Task: estimate the RPBE-D3//r2SCAN+rVV10 result for XeF2 adsorption on clean P4_2/mnm SnO2(110) (molecular adsorption, coverage 0.78 nm⁻²) (remark: not checked against measurements; depends on the slab's thickness; at best metastable, as a reacted form is lower in r2SCAN+rVV10).
Answer: adsorption energy (negative if bound) -0.82 eV

Task: estimate the r2SCAN+rVV10//rev-vdW-DF2 result for Al(EtCp)(CH3)2 adsorbed on Al/Co-terminated CoAl(110) (remark: the same calculation in rev-vdW-DF2 missed its lab check; some starts fell apart, so it may be short-lived; the slab's lower magnetic state isn't used).
Answer: adsorption energy E_ads (negative = bound) -3.18 eV and formation energy E_f with respect to solid aluminum and gaseous CH4 and H2 6.03 eV

Task: estimate the HSE06-D3//r2SCAN+rVV10 result for SiH2(NMe2)2 adsorbed on β-Si3N4(0001) with 6.0 NH2 and 6.0 NH per nm² (molecular adsorption, coverage 0.67 nm⁻²) (remark: not checked against measurements).
Answer: adsorption energy (negative if bound) -0.59 eV

Q: What does ωB97M-V//r2SCAN+rVV10 give for MeSO3H adsorbed on 4H-SiC(0001), with one OH on each top Si atom (molecular adsorption, coverage 1.02 nm⁻²) (remark: not checked against measurements; an idealized termination)?
A: The adsorption energy (negative if bound) is -0.79 eV.

Task: estimate the r2SCAN+rVV10 result for SiH2/a-SiO2 with 4.1 surface OH groups per nm² (molecular adsorption, coverage 0.69 nm⁻²) (remark: this method missed its lab check; one small patch, and a learned potential made the glass; the surface is metastable, as it has a lower form; at best metastable, as a reacted form is lower in r2SCAN+rVV10).
Answer: adsorption energy (negative if bound) -1.31 eV

Task: estimate the ωB97M-V//r2SCAN+rVV10 result for EtOH adsorbed on fluorinated monoclinic ZrO2(-111), with 18.0 F per nm² (coverage 0.75 per nm², intact) (remark: not checked against measurements; the surface is metastable, as it has a lower form; a bond of the surface opens).
Answer: adsorption energy (negative if bound) -1.42 eV

Task: estimate the optB88-vdW//rev-vdW-DF2 result for H2 adsorbed on Rh(111) precovered with 3.0 CH2CHCH2 per nm² (1.01 nm² cell) (remark: the same calculation in rev-vdW-DF2 missed its lab check on clean surfaces; an adsorbed state may be short-lived; it may split as it lands).
Answer: adsorption energy E_ads (negative = bound) -0.22 eV and shift in adsorption energy vs. the clean surface (positive if weaker) 0.17 eV

Q: What does RPBE give for atomic hydrogen on the bare Cu(111) surface (adsorbate density 1.14 nm^-2) (remark: the same calculation in r2SCAN+rVV10 missed its lab check)?
A: The adsorption energy (negative if bound) is -2.37 eV and the adsorption energy relative to ½ H2 is -0.09 eV.